Calculated properties

Q: What does SevenNet-0 (machine-learned potential) give for barium antimonate [C2/c]?
A: The lowest Γ-point phonon frequency excluding acoustic modes (imaginary reported as negative) is 53.77 1/cm.